Calculated properties

compound; space group; system; theory; remark; highest-frequency Γ mode without LO–TO splitting [cm⁻¹]
GaAl2N3; #36; -; r2SCAN meta-GGA; without LO-TO splitting; 740
Pd; R-3m; -; GGA-PBEsol; without LO-TO splitting; 204
C15 NbCo2; #227; (001) biaxial strain, ε = +2%; r2SCAN meta-GGA; without LO-TO splitting; 343
Au4In7Sn; #215; -; r2SCAN meta-GGA; without LO-TO splitting; 146
NaRhS2; #166; -; PET-MAD-S 1.6 (machine-learned potential); without LO-TO splitting; 352
Pt2CuAl; #65; -; HSE06 hybrid DFT; without LO-TO splitting; 264
CdZnS2; R3m; -2.4% uniaxial strain along [0001], other dimensions held; GGA-PBEsol; without LO-TO splitting; 339
MgZn4Se5; #82; -; SevenNet-l3i5 (machine-learned potential); without LO-TO splitting; 271
AlB2-type HfB2; -; +3% uniaxial strain parallel to [11-20]; GGA-PBEsol; without LO-TO splitting; 808
W3Mo; #223; -; PET-OMAD-S (machine-learned potential); without LO-TO splitting; 236
cubic CsCdCl3; Pm-3m; +3% biaxial strain in the (001) plane; r2SCAN meta-GGA; without LO-TO splitting; 259
Sr2AlTaO6; I4/m; on the lattice of Sr2AlBiO6; PET-MAD-S 1.6 (machine-learned potential); "doubtful; without LO-TO splitting"; 806
InGa3Te3S; #156; (0001) biaxial strain, ε = -2%; PET-OMAD-S+D3(BJ) (machine-learned potential); without LO-TO splitting; 296
LiGaC; #216; -; GGA-PBEsol; without LO-TO splitting; 542
TiV3C4; Pmm2; -; GFN1-xTB (tight binding); without LO-TO splitting; 609
Sn4GeSi3; #160; [1-100]–[0001] shear strain: +4.5%; GGA-PBEsol; without LO-TO splitting; 432